First-principles data

Cs2CdTiO4 [I-4] was studied in r²SCAN, where its shear modulus equals 13 GPa and its Young's modulus equals 37 GPa.
GeW2O6 [Pbcn] was studied in r2SCAN+U, where its calculated least direct gap equals 1.42 eV.
LaInSe2 [Amm2] was studied in r2SCAN+rVV10, where its formation energy equals -1.61 eV/atom.
Within r²SCAN, VO2F [Cc] is found to have a bulk modulus of 32 GPa.
Within r²SCAN, Gd3Si2B2 [Immm] (remark: the magnetic order is undecided) is found to have a largest atomic moment of 7.28 μB, a magnetisation of 2.13 T, a size of the spin polarisation at Fermi level of 23 % and a lead of parallel spins over the best other order of 1 meV per magnetic atom.
SbS2 [Fd-3m] was studied in r2SCAN+rVV10, where its spin polarisation of the current, negative for the minority spin equals 0.00 %, its root-mean-square Fermi velocity equals 4.48 10⁵ m/s, its lowest plasma frequency of any direction equals 3.40 eV, its resistivity times mean free path equals 19.8 10⁻¹⁶ Ω m², its resistivity times mean free path, along the best axis equals 19.8 10⁻¹⁶ Ω m² and its resistivity times mean free path, along the worst axis equals 19.8 10⁻¹⁶ Ω m².
Within HSE06, Na4TeO5 [P-1] is found to have a calculated least direct gap of 4.16 eV.
Within r²SCAN, Cu9Zn7Ga2 [P-31m] is found to have a width of the hyperbolic range of photon energy of 0.00 eV, a chroma C* of 4, a lightness L* of 77, a redness a* of 3, a yellowness b* of -2 and a least plasma energy over polarisations of 8.50 eV.
Hf4TiSn3O16 [Immm] was studied in r²SCAN, where its formation energy equals -2.97 eV/atom.
Zn2VN3 [Cmc21] was studied in r²SCAN, where its magnetic moment equals 0.00 μB/atom.
Within r²SCAN, a (10-10)-oriented Li5Cu2Si2 surface [P-3m1] is found to have a work function of 2.91 eV.
La2ZnGaN2 [P4mm] was studied in r²SCAN, where its formation energy equals -1.03 eV/atom.